DFT results

formula  space group  theory  remark  TiNbSe–TiNbS mixing energy (P4/nmm endmembers as reference) [meV per atom]
Ti2Nb2SeS  Imma  rev-vdW-DF2  doubtful: it includes the strain energy of another functional's geometry  6.524
Ti4Nb4Se3S  I4mm  SevenNet-l3i5 (machine-learned potential)  doubtful: it includes the strain energy of another functional's geometry  5.638